| crystal | symmetry | case | theory | result |
|---|---|---|---|---|
| K<sub>2</sub>AgVS<sub>4</sub> | #70 | - | r2SCAN meta-GGA | mass density 2.88 g/cm3; decomposition energy ΔE<sub>d</sub> (compound minus competing phases) -10 meV/atom; cohesive energy 3.75 eV atom⁻¹ |
| CuCd<sub>2</sub>GaTe<sub>4</sub> | #121 | - | r2SCAN meta-GGA | E<sub>form</sub> -0.43 eV atom⁻¹ |
| Mn3Ga2O8 | C2/m | - | r²SCAN+U | theoretical band gap 0.52 eV |
| (100)-oriented σ-Nb<sub>2</sub>Al surface | - | - | r2SCAN meta-GGA | surface energy 2.40 J m-2 |
| Zn(BF<sub>4</sub>)F | #15 | - | r2SCAN meta-GGA | mass density 3.40 g/cm3; decomposition energy ΔE<sub>d</sub> (compound minus competing phases) 0 meV/atom; cohesive energy 4.57 eV atom⁻¹ |
| Fe<sub>7</sub>Co | #229 | neutral Co-site vacancy | r2SCAN meta-GGA | ΔM<sub>tot</sub> per vacancy -1.07 μB |
| α-YSF | #129 | - | HSE06 hybrid DFT | theoretical smallest direct band-gap energy E<sub>g</sub>,dir 2.28 eV; theoretical band gap with SOC 2.23 eV |
| ordered Sr<sub>0.5</sub>Ca<sub>0.5</sub>Cd<sub>2</sub> | #44 | - | r2SCAN meta-GGA | mass density 5.79 g/cm3; decomposition energy ΔE<sub>d</sub> (compound minus competing phases) 7 meV/atom; cohesive energy 1.73 eV atom⁻¹; DOS at E<sub>F</sub> 0.57 per eV per atom |
| Cd2TeO5 | C2/c | - | r2SCAN meta-GGA | E<sub>form</sub> -1.25 eV atom⁻¹ |
| CaCd2Se2S | Cmc21 | - | r²SCAN+rVV10 | E<sub>form</sub> -1.17 eV atom⁻¹ |
| SrB6 | Pm-3m | - | derived from r²SCAN, and from the RPA on the lowest face (on RPBE's orbitals, with r²SCAN's relaxation) | product of shear modulus and interatomic spacing divided by the surface energy in the random phase approximation 11.8 |
| Nb<sub>3</sub>Ir | #223 | - | r2SCAN meta-GGA | bulk modulus 234 GPa |
| Sr<sub>15</sub>Cu<sub>8</sub>MgIr<sub>8</sub>O<sub>48</sub> | #1 | - | r²SCAN+U | mass density 7.01 g/cm3; decomposition energy ΔE<sub>d</sub> (compound minus competing phases) 28 meV/atom |
| ScSbSe<sub>3</sub> | #11 | - | r²SCAN+D4 | net spin moment 0.00 μB/atom |
| (001)-oriented NaBaMn<sub>4</sub>As<sub>4</sub> surface | #123 | - | r2SCAN meta-GGA | work function 3.60 eV |
| (110)-oriented RuIn<sub>2</sub> surface | #70 | - | r2SCAN meta-GGA | surface energy 1.12 J m-2 |